* LaY<sub>3</sub> (P-6m2, No. 187): DFT-r2SCAN d<sub>NN</sub>(Y–Y) 3.57 Å, d<sub>NN</sub>(La–La) 3.69 Å
* ZrPd<sub>3</sub>Ge<sub>2</sub> (Pmc2<sub>1</sub>, No. 26): DFT-r2SCAN nearest-neighbour Pd–Ge distance 2.40 Å, nearest-neighbour Zr–Ge distance 2.81 Å
* Y<sub>2</sub>Ti<sub>2</sub>O<sub>7</sub> (yttrium dititanate) (P2<sub>1</sub>, No. 4): DFT-r2SCAN nearest-neighbour Ti–O distance 1.77 Å, nearest-neighbour Y–O distance 2.21 Å
* NiInBi (F-43m, No. 216): DFT-r2SCAN nearest-neighbour Ni–Bi distance 2.76 Å, nearest-neighbour Ni–In distance 2.76 Å
* La4Pd2Ga5 (P2/m): DFT-r2SCAN d<sub>NN</sub>(Ga–Ga) 2.67 Å, nearest-neighbour Pd–Ga distance 2.73 Å, nearest-neighbour La–Pd distance 3.00 Å
* Ce<sub>4</sub>Tm<sub>11</sub>S<sub>22</sub> (C2/m, No. 12): DFT-r2SCAN nearest-neighbour Tm–S distance 2.62 Å, nearest-neighbour Ce–S distance 2.90 Å
* Zr3Mn2Ni4 (P-1): DFT-r2SCAN nearest-neighbour Mn–Ni distance 2.47 Å, nearest-neighbour Zr–Ni distance 2.87 Å, nearest-neighbour Zr–Mn distance 2.89 Å
* KAg<sub>2</sub>Br<sub>3</sub> (Pmmn, No. 59): r²SCAN+rVV10 nearest-neighbour Ag–Br distance 2.66 Å, nearest-neighbour K–Br distance 3.16 Å
* Sr2MnHfO6 (P4/mmm): r²SCAN+U nearest-neighbour Mn–O distance 1.85 Å, nearest-neighbour Hf–O distance 2.00 Å, nearest-neighbour Sr–O distance 2.72 Å
* NaPbGaF<sub>6</sub> (P312, No. 149): DFT-r2SCAN nearest-neighbour Ga–F distance 1.90 Å, nearest-neighbour Na–F distance 2.24 Å, nearest-neighbour Pb–F distance 2.48 Å
* EuDy<sub>2</sub>S<sub>4</sub> (Pnma, No. 62): DFT-r2SCAN nearest-neighbour Dy–S distance 2.67 Å, nearest-neighbour Eu–S distance 3.04 Å
* Bi<sub>2</sub>CuTaO<sub>6</sub> (P2<sub>1</sub>/c, No. 14): DFT-r2SCAN nearest-neighbour Cu–O distance 1.91 Å, nearest-neighbour Ta–O distance 1.96 Å, nearest-neighbour Bi–O distance 2.11 Å
* La<sub>3</sub>Au<sub>7</sub>Si<sub>4</sub> (C2/m, No. 12): DFT-r2SCAN nearest-neighbour Au–Si distance 2.54 Å, nearest-neighbour La–Si distance 3.13 Å
* KCo<sub>4</sub>(PO<sub>4</sub>)<sub>3</sub> (Pnnm, No. 58): r²SCAN+U nearest-neighbour P–O distance 1.51 Å, nearest-neighbour Co–O distance 1.97 Å, nearest-neighbour K–O distance 2.75 Å
* C8H10Br2MnN4O2 (C2/c): r²SCAN+rVV10 nearest-neighbour O–H distance 0.97 Å, nearest-neighbour C–H distance 1.08 Å, nearest-neighbour C–N distance 1.33 Å, nearest-neighbour Mn–N distance 2.27 Å, nearest-neighbour H–Br distance 2.37 Å
* Ca4AuSn3 (P4/mmm): DFT-r2SCAN nearest-neighbour Ca–Au distance 3.11 Å, nearest-neighbour Ca–Sn distance 3.33 Å
* BaPdBi<sub>2</sub> (Cmcm, No. 63): r²SCAN+rVV10 nearest-neighbour Pd–Bi distance 2.72 Å, nearest-neighbour Ba–Bi distance 3.68 Å
* Cu8Se3S3 (R-3m): DFT-r2SCAN nearest-neighbour Cu–S distance 2.22 Å, nearest-neighbour Cu–Se distance 2.45 Å
* SrAg<sub>2</sub>Ga (P6<sub>3</sub>/mmc, No. 194): DFT-r2SCAN nearest-neighbour Ag–Ga distance 2.70 Å, nearest-neighbour Sr–Ag distance 3.24 Å
* Mg2RhPd2Zn5 (P4/mbm): DFT-r2SCAN nearest-neighbour Pd–Zn distance 2.50 Å, nearest-neighbour Mg–Pd distance 2.54 Å, d<sub>NN</sub>(Zn–Zn) 2.57 Å, nearest-neighbour Rh–Zn distance 2.67 Å
* Y3Au2Al (P4/mmm): DFT-r2SCAN nearest-neighbour Y–Au distance 3.06 Å, nearest-neighbour Y–Al distance 3.14 Å
* Sr<sub>2</sub>PtSn<sub>2</sub> (C2/m, No. 12): DFT-r2SCAN nearest-neighbour Pt–Sn distance 2.71 Å, nearest-neighbour Sr–Pt distance 3.34 Å, nearest-neighbour Sr–Sn distance 3.36 Å
* Pu<sub>2</sub>RuPb (P4/mmm, No. 123): DFT-r2SCAN nearest-neighbour Pu–Ru distance 2.93 Å, d<sub>NN</sub>(Pb–Pb) 3.32 Å
* AgCu<sub>4</sub>(PO<sub>4</sub>)<sub>3</sub> (C2/c, No. 15): r²SCAN+U nearest-neighbour P–O distance 1.52 Å, nearest-neighbour Cu–O distance 1.92 Å, nearest-neighbour Ag–O distance 2.47 Å
* C12H18CdN2O6 (C2/c): r²SCAN+rVV10 nearest-neighbour H–O distance 1.01 Å, nearest-neighbour H–C distance 1.09 Å, nearest-neighbour C–O distance 1.25 Å, nearest-neighbour N–C distance 1.29 Å, nearest-neighbour Cd–O distance 2.21 Å
* Sc<sub>2</sub>NiIr (P4/mmm, No. 123): DFT-r2SCAN nearest-neighbour Sc–Ni distance 2.74 Å, nearest-neighbour Sc–Ir distance 2.77 Å
* Hf<sub>2</sub>PdAl<sub>3</sub> (P6<sub>3</sub>/mmc, No. 194): DFT-r2SCAN nearest-neighbour Pd–Al distance 2.60 Å, nearest-neighbour Hf–Al distance 3.04 Å
* K₃CeF₇ (Cm, monoclinic): DFT-r2SCAN nearest-neighbour Ce–F distance 2.21 Å, nearest-neighbour K–F distance 2.60 Å
* LaPtGe3 (P2/m): DFT-r2SCAN d<sub>NN</sub>(Ge–Ge) 2.45 Å, nearest-neighbour Pt–Ge distance 2.46 Å, nearest-neighbour La–Ge distance 3.18 Å
* Ag<sub>3</sub>Zn<sub>8</sub> (C2/m, No. 12): DFT-r2SCAN nearest-neighbour Ag–Zn distance 2.72 Å, d<sub>NN</sub>(Zn–Zn) 2.72 Å
* Y<sub>3</sub>Pt<sub>2</sub>Zn<sub>3</sub> (P-62m, No. 189): DFT-r2SCAN nearest-neighbour Pt–Zn distance 2.83 Å, nearest-neighbour Y–Pt distance 2.89 Å
* MnCoAl<sub>2</sub> (I4/mmm, No. 139): DFT-r2SCAN nearest-neighbour Co–Al distance 2.55 Å, nearest-neighbour Mn–Al distance 2.55 Å